First-principles data

TASK on r²SCAN geometries gives In2O3 (Ia-3) with Ti on 3.12% of the In sites (9.5×10²⁰ cm⁻³) (periodic array of neutral dopants, site beside 6 O, at the undoped r2SCAN lattice, site symmetry 2, no spin-orbit coupling) (remark: not checked against measurements; another form is close in energy, and other methods may prefer it) a band velocity at the Fermi surface normalized to the undoped band's (corrected for the dopant array's band folding) of 0.95, a retained spectral weight (unfolded band, Fermi surface) of 92 %, a projection of the band onto Ti atoms at the Fermi surface of 3.2 % and a projection of the pristine host band onto the atom the dopant replaces, at the Fermi surface of 1.7 %. B2GP-PLYP-D3(BJ)//ωB97X-D3(BJ) gives dissociative electron attachment to gas-phase WCl2 yielding Cl⁻ and WCl (remark: not checked against measurements; a ground state's spin is unsure) a thermochemical reaction threshold ΔE(0 K) of 1.08 eV. harmonic transition-state theory on optB88-vdW//rev-vdW-DF2 predicts that CHC(a) → C2(a) + H(a) on the Rh(211) facet (remark: the same calculation in rev-vdW-DF2 missed its lab check on barriers) has a 200 °C forward rate constant, log10(k/s⁻¹) of 2.7, a 300 °C forward rate constant, log10(k/s⁻¹) of 4.6, a 400 °C forward rate constant, log10(k/s⁻¹) of 6.0 and a log₁₀(k_−1/s⁻¹), reverse step, per site with θ = 1 for each reacting adsorbate, T = 300 °C of 7.2. rev-vdW-DF2 predicts that MoO2Br(a) → MoO2(a) + Br(a) on the Mo(111) facet (remark: this method missed its lab check) has an activation energy from the adsorbed reactant of 0.21 eV. RPBE//rev-vdW-DF2 gives adsorbed cyclo[C(CH2CH3)CH2CH2CHCH] on the Si-terminated CoSi2(111) surface (remark: the same calculation in rev-vdW-DF2 missed its lab check) a ΔE_f [CH4(g)/H2(g) reference] of 7.41 eV. harmonic transition-state theory on rev-vdW-DF2 gives the reaction Ir(acac)(CO)2* → Ir(CH3C(O)CC(CH3)O)(CO)2* + H* on Ir(211) (acac: acetylacetonate) (remark: this method missed its lab check on barriers) a 200 °C forward rate constant, log10(k/s⁻¹) of 4.2, a 300 °C forward rate constant, log10(k/s⁻¹) of 5.9, a 400 °C forward rate constant, log10(k/s⁻¹) of 7.1, a log₁₀(k_−1/s⁻¹), reverse step, per site with θ = 1 for each reacting adsorbate, T = 300 °C of 1.0 and a log10 of the probability of reaction per surface impingement from the gas at 300 °C of 0.0. LAK predicts that substitutional Cl on the O site in the TiN(001)/m-ZrO2(010)/TiN(001) MIM stack, O-rich by 5.5 per nm² (mixed Ti/Zr site (1 Ti, 2 Zr), 2.1 Å from the electrode's outermost plane at interface 1, 9.2×10¹³ cm⁻²) (remark: one site in one model; not checked against measurements) has a defect formation energy at the electrode Fermi level, referenced to Cl2 and O2 molecules of 3.57 eV. HSE06 on r²SCAN geometries gives an In atom (bonded to 5 O; to 6 O without the defect; 2.44 Å from the defect) at an O vacancy (charge +2; the missing O was bonded to 2 In and 1 Zn; nearest metals Zn at 2.0 Å, In at 2.4 Å, In at 2.6 Å, In at 3.1 Å and Zn at 3.1 Å) in amorphous In-Ga-Zn oxide (In:Ga:Zn = 4:2:3) (remark: such values missed their lab check, which had only other elements; a learned potential made the glass) a ¹¹⁵In C_Q of -127 MHz. PBE0-D3(BJ) gives the gas-phase reaction SnH3(CF3) → SnH2 + CHF3 a modulus of the imaginary harmonic frequency of the transition structure of 1038 cm-1, a transition-state Sn-H bond length (bond being broken) of 1.721 angstrom, a transition-state Sn-C bond length (bond being broken) of 2.614 angstrom and a d_TS(C-H), forming bond of 1.717 angstrom. HSE06 (relaxed in HSE06) + transition-state theory with r²SCAN prefactors predicts that an O vacancy in amorphous In-Ga oxide (In:Ga = 3:1) (mean over samples) (remark: a learned potential made the glass; not checked against measurements) has an activation energy for defect diffusion (charge +2, 100–400 °C) of 1.43 eV. ωB97M-V//ωB97X-D3(BJ) gives the appearance of F⁺ from gaseous PbF3 under electron impact (co-products: PbF2 + 2 e⁻) (remark: not checked against measurements) a thermochemical reaction threshold ΔE(0 K) of 18.87 eV. HSE06 predicts that a C dangling bond back-bonded to three Si atoms near the SiO2/4H-SiC(11-20) interface (4H-SiC side, 0.9 Å from interface no. 2) (remark: one site in one model; one charge is only metastable; this method failed its lab check) has a vertical transition level for charge +1 to 0 above the VBM of 4H-SiC of 0.35 eV, a Franck-Condon shift in the final state of the +1 → 0 charge transition of 0.45 eV and a ΔQ between the relaxed geometries of charge states +1 and 0 of 1.3 amu^½ Å.